Calculated properties

r2SCAN with HSE06 band edges run on K6Si2O7 [P21/c], interstitial H, in the growth that favours it most finished: defect formation energy ΔH_D,q (q = +1, E_F = E_V) = -1.31 eV, defect formation energy ΔH_D,q (q = 0, E_F = E_V) = 2.88 eV, defect formation energy ΔH_D,q (q = -1, E_F = E_V) = 5.46 eV
r2SCAN with HSE06 band edges run on Ge₅Si₁₁ [Cm, #8], In_Ge defect, 2a (0.87, 0, 0.06), allowed μ_i giving the lowest defect ΔH_f finished: defect formation energy ΔH_D,q (q = 0, E_F = E_V) = 1.39 eV, defect formation energy ΔH_D,q (q = -1, E_F = E_V) = 1.52 eV